Task: estimate the HSE06 result for the (100) surface of Ti6C2N [P42/mnm] (5.0 Å film).
Answer: calculated bandgap energy 0.00 eV

Task: estimate the HISS+SOC result for a nanosheet of I$_2$SSb$_2$Se [Pm] (N = 2 layers).
Answer: calculated minimum direct energy gap 1.871 eV and harmonic average of the effective mass of holes over crystal directions 0.942 m_0

Task: estimate the PBEsol result for Ni$_4$TaZr [F$\bar{4}$3m].
Answer: formation energy per atom -0.32 eV per atom

Q: What does PBEsol give for the (010) facet of BiBr$_5$Sr$_4$ [C2/m] (film 9.2 angstroms in thickness)?
A: The ionization potential (IP) is 3.82 eV.

Q: What does rVV10 give for a nanosheet of O$_4$ScTa [P2/m] (N = 3 layers)?
A: The energy of cleavage is 0.35 J/m2.

Q: What does MS-PBEl give for Au$_\text{Ni}$ (next to 3 Fe and 9 Ni) in Co$_3$FeNi$_8$ [P$\bar{3}$1m] (1 of 24 replaced)?
A: The density of states within about 0.4 eV of the Fermi energy is 0.925 states/eV per atom, the spin polarization ratio near the Fermi energy is -64.89 % and the maximum site-projected spin moment is 2.986 μ_B.

Task: estimate the PBEsol result for W$_\text{Sc}$ in IrRuScZr [F$\bar{4}$3m] (1 of 8 replaced).
Answer: energy of substitution 2.94 eV

Task: estimate the r²SCAN result for Au$_\text{Ni}$ (next to 2 Cr, 2 Fe and 8 Ni) in CrFeNi$_6$ [P4/mmm] (1 of 24 replaced).
Answer: density of states within about 0.4 eV of the Fermi energy 0.859 states/eV per atom, spin polarization ratio near the Fermi energy 12.09 %, net μ$_{spin}$ per cell 39.12 μ_B and maximum site-projected spin moment 3.230 μ_B

Task: estimate the HISS result for Cd$_2$MgSSe$_2$ [Cmc2$_1$].
Answer: calculated bandgap energy 2.83 eV

Task: estimate the SevenNet-0 (machine-learned potential) result for GeMnNV$_2$ [I4/mcm] (remark: doubtful: it relaxed to a cell whose proportions differ from the given one's by over 8%).
Answer: Debye temperature from elastic wave velocities 390.7 K

Q: What does PBEsol give for the (001) surface of Pb8Te [I4/mmm] (5.0 Å film)?
A: The calculated bandgap energy is 0.00 eV.

Task: estimate the r2SCAN+D3(BJ)+SOC result for a nanosheet of BiInS [C2/m] (N = 2 layers).
Answer: ionization potential (IP) 4.52 eV